## W (110), bare, WCl5 adsorbed on a full inhibitor layer of aniline (bound by aniline → C6H6N* + ½ H2; 2.0 per nm²), 1.48 nm² slab cell, gas phase at 10 Pa
transition-state theory on rev-vdW-DF2//r²SCAN+rVV10 results
remark: not checked against measurements; the inhibitors move aside, over an unknown barrier; with estimated vibrations
log10 of the equilibrium fractional coverage by the intact molecule, ignoring reactions (400 °C): 0.0

## Ag_4 cluster on graphene, most favorable adsorption geometry found, cluster unreacted with the surface
r²SCAN+rVV10 results
remark: this method missed its lab check
binding energy per atom against isolated adatoms (positive if bound): 1.20 eV
energy to detach one atom as an isolated adatom: 1.75 eV
energy per atom relative to the bulk metal: 1.70 eV
binding energy per atom against free atoms (positive if bound): 1.47 eV
energy to split into adsorbed clusters of 2 and 2 atoms: 1.23 eV

## hydroxylated α-Al2O3(0001) (15.3 bridging OH/nm²), F atom (in F5Mo; bonded to Mo) of the adsorbed product of the step O-H* + MoF6 → O-MoF5* + HF, surface concentration Γ = 0.73 nm⁻²
r²SCAN ΔSCF on r²SCAN+rVV10 geometries results
remark: not checked against measurements; the product may have lower forms; less sure, as electrons probably drifted into a level that the hole pulls down; a charge-transfer final state, so the main line may lie higher
core-level F 1s binding-energy shift (relative to F bonded to Mo in gaseous MoF6): -4.44 eV
final-state (screening) part of the F 1s shift (relative to F bonded to Mo in gaseous MoF6): -1.19 eV

## Cu2O(100) with 5.6 bridging OH per 100 Å² (model for the native oxide on copper), MoCl5 adsorbed on a full inhibitor layer of ethanol (bound by EtOH + OH* → C2H5O* + H2O; 5.6 per nm²), 1.43 nm² slab cell, gas phase at 10 Pa
transition-state theory on rev-vdW-DF2//r²SCAN+rVV10 results
remark: not checked against measurements; the adsorbed precursor is ionized, so this holds only at about one per cell; with estimated vibrations
log10 of the equilibrium fractional coverage by the intact molecule, ignoring reactions (400 °C): -7.2

## the reaction Ru(acac)2(CO)2(g) + 2 CH3CH2OH(g) → Ru(s) + 2 CH3CHO(g) + 9/2 C2H4(g) + 3 CO2(g), acac: acetylacetonate
r²SCAN+rVV10//rev-vdW-DF2 results
remark: this method missed its lab check, putting depositions too far uphill
electronic reaction energy: 4.60 eV
reaction free energy with each gas at 1 bar (200 °C): -0.69 eV
reaction free energy with each gas at 1 bar (300 °C): -1.68 eV
reaction free energy with each gas at 1 bar (400 °C): -2.65 eV

## parallel bilayer of GaSe-type AlTe on InSe sliding from AbbA BccB to AbbA CaaC stacking, sites labeled bottom to top, uppercase for anions and lowercase for cations, strained to the same lattice parameter
r²SCAN+rVV10 results
remark: not checked against measurements
sliding barrier (out of AbbA BccB stacking): 18.37 meV per unit cell
sliding barrier per area (out of AbbA BccB stacking): 1.298 meV/Å²
sliding barrier (out of AbbA CaaC stacking): 16.25 meV per unit cell
peak interlayer shear stress (out of AbbA BccB stacking): 274 MPa

## a regular Hf-O bond near the interface of amorphous HfO2 on amorphous InGa3Zn2O8, 1.6 Å into the amorphous HfO2 from interface 2, total charge 0, reaction: Hf-O + HF → Hf-F + H-O
DFT-r2SCAN results
remark: one path at one site in one model; not checked against measurements
energy of the final state relative to the neutral site alone and HF in the gas: -0.51 eV

## GaAs (F-43m) with Zn on 1.56% of the Ga sites (3.4×10²⁰ cm⁻³), periodic array of neutral dopants, at the undoped r2SCAN lattice, no spin-orbit coupling
LAK on r²SCAN geometries results
remark: not checked against measurements
dopant scattering potential for holes (rms matrix element times cell volume, between states 0.48 Å⁻¹ apart and 0.20 eV from the band edge): 45 eV Å³

## amorphous SiO2 with 4.1 Si-CH3 per nm², O atom (in O4Ru; bonded to Ru, and to C of the surface) of reacted RuO4 (turned into CH3O4Ru (with CH3 from the slab, on Si)), coverage 0.69 per nm²
r²SCAN ΔSCF on r²SCAN+rVV10 geometries results
remark: its lab check passed, but had no case like this; one small patch, and a learned potential made the glass; other products may be lower; less sure, as electrons probably drifted into a level that the hole pulls down
core-level O 1s binding energy (from the vacuum level of the adsorbate-free surface, calibrated to one measured line): 537.56 eV
core-level O 1s binding-energy shift (relative to the substrate's own line): 0.22 eV
final-state (screening) part of the O 1s shift (relative to the substrate's own line): -0.89 eV

## 5-layer stack of BN in Ab Ba Cb Bc Cb stacking, stacking sequence read from the bottom up, capital letters denote anions
rev-vdW-DF2 results
remark: not checked against measurements
valence band maximum relative to the vacuum above: -6.036 eV
conduction band minimum relative to the vacuum above: -1.882 eV

## β-Si3N4(0001) with 6.0 OH and 6.0 NH per nm², reaction C3H9OSi* + H* → C3H10OSi at a full inhibitor layer of (dimethylamino)trimethylsilane (bound by SiMe3(NMe2) + H* → SiC3H9* + C2H7N; 2.0 per nm²), 1.50 nm² cell
transition-state theory on ωB97M-V//r²SCAN+rVV10 results
remark: r2SCAN+rVV10 missed its lab check on layers' densities and losses; no saddle was found; the product isn't quite the equation's; the slab has a lower form
log10 of the net rate per site in s⁻¹, ignoring competing reactions (150 °C): -32.4
log10 of the net rate per site in s⁻¹, ignoring competing reactions (250 °C): -22.6
log10 of the net rate per site in s⁻¹, ignoring competing reactions (350 °C): -15.9
log10 of the net rate per site in s⁻¹, ignoring competing reactions (450 °C): -11.1

## surface reaction MoO2(NH)Cl(ads) → MoO2(HCl)N(ads) on Mo/N-terminated β-Mo2N(001)
harmonic transition-state theory on r²SCAN+rVV10//rev-vdW-DF2 results
remark: the same calculation in rev-vdW-DF2 missed its lab check on barriers; the program warned about an electronic state
log10 of the forward rate constant in s⁻¹ (200 °C): -11.0
log10 of the forward rate constant in s⁻¹ (300 °C): -6.6
log10 of the forward rate constant in s⁻¹ (400 °C): -3.5

## H interstitial in amorphous InGaZnO4 (cooling rate 3 K/ps), charge -1, H coordinated by Ga at 1.58 Å and Zn at 2.01 Å, nearest-neighbour O of H at 2.41 Å
DFT-r2SCAN results
remark: a learned potential made the glass; this method's wavenumbers just missed their lab check
highest harmonic wavenumber of H: 1865 cm-1
Bader charge of H: -0.42 e

## freestanding HfO2 membrane with (001) faces and 2 cation layers, derived from the polar oIII polymorph (Pca2_1), polar axis along c, clean surfaces, labeled by the as-cut polarization
r²SCAN+rVV10 results
remark: not checked against measurements; the film left that phase as it relaxed, and what it became depends on the search
mean bond length in cation layer 1 (counted from the polarization's positive face): 2.023 Å
mean bond length in cation layer 2 (counted from the polarization's positive face): 2.023 Å

## wurtzite GaN with Yb on 8.33% of the cation sites, stress-free, one quasi-random Ga44Yb4N48 cell
DFT-r2SCAN results
remark: not checked against measurements
electromechanical coupling kt²: 2.9 %

## interstitial F at the Σ3 (111)[1-10] symmetric tilt grain boundary in CsCl-type RuAl, one solute atom per 0.62 nm²
DFT-r2SCAN results
remark: not checked against measurements; the fracture surfaces are metastable
Rice-Wang change in the work of separation per solute atom (negative if embrittling) (solute at its most stable site on either fracture surface): -2.88 eV
change in the work of separation per area (solute at its most stable site on either fracture surface): -0.75 J/m²
free-surface segregation energy from an interstitial site in bulk RuAl (negative if bound) (solute at its most stable site on either fracture surface): -5.30 eV

## Ga2O3 (amorphous), O atom (bonded to 4 Ga; to 3 Ga without the defect; 2.28 Å from the defect) at an O vacancy holding two H (charge +2; as one H on metal and a hydroxyl; the missing O was bonded to 3 Ga; nearest metals Ga at 1.8 Å, Ga at 1.9 Å, Ga at 2.2 Å, Ga at 2.8 Å and Ga at 2.9 Å)
HSE06 on r²SCAN geometries results
remark: such values missed their lab check; a learned potential made the glass
quadrupole coupling C_Q of ¹⁷O: -3.95 MHz

## w-aluminum nitride, erbium substituting for aluminum
DD-RSH-CAM results
emission width at 300 K (electron capture at charge +1): 0.61 eV

## silicon (001) (clean, 2x1 reconstruction), band of the Sb-H stretch of SbH2 bonded to Si (the higher in wavenumber of 2 such; one mode per cell) at the reacting site after the step SbH3(g) → SbH2* + H* (at the two atoms of one dimer (bare Si and bare Si)), cell covering 2.4 square nanometres
DFT-PBEsol results
remark: not checked against measurements; the product may have lower forms; rough, from few k-points
infrared intensity (per cell, summed over both in-plane directions): 130 km/mol

## the reaction SiI* + H* → HI* + Si* on Si-terminated tetragonal MoSi2(112)
optB88-vdW//rev-vdW-DF2 results
remark: not checked against measurements; the surface itself rearranges
reaction energy (each species adsorbed separately): 1.24 eV

## O-vacancy defect near the interface of an amorphous SiO2 film on amorphous InGaZnO4, at a depth of 3.1 Å in amorphous InGaZnO4 from interface 2, with 1 Ga, 1 In and 1 Zn nearest neighbors
DFT-HSE06 results
remark: one site in one model; not converged with the cell's size; a lower structure may be missing; this method missed its lab check
effective correlation energy U (charge +1): -0.18 eV

## Al(Hf) substitutional point defect at the 180° domain wall with (010) wall plane in FE orthorhombic Pca2_1 Hf0.5Zr0.5O2, opposite sign of tetragonal distortion in the two domains, no polar-layer offset, local Pbca structure, cations layered along [001], defect of charge -1 at fractional coordinates (0, 0, 0) of the paraelectric parent, wall area 53 Å² per defect
r²SCAN+rVV10 results
shortest bond of Al (at its best place at the wall): 1.84 Å
Bader charge of Al (at its best place at the wall): 2.59 e
shortest bond of Al (in its preferred domain): 1.84 Å
Bader charge of Al (in its preferred domain): 2.59 e

## interstitial fluorine in amorphous indium zinc oxide (In:Zn = 5:1), fluoride site at q = -1, F–In bond lengths 2.11 and 2.12 Å, Fermi level at the CBM, referenced to ½F2
DD-PBE0 results
remark: a learned potential made the glass; not checked against measurements; one site in one model
formation energy (charge -1): -3.18 eV

## one nickel atom incorporated on the cobalt sublattice of CoSi2 at 3.8 Å below the Co/Si-terminated (110) face
rev-vdW-DF2 results
remark: this method missed its lab check on pure metals
substitution energy (Ni taken from ferromagnetic solid Ni, Co returned to ferromagnetic solid Co): 0.04 eV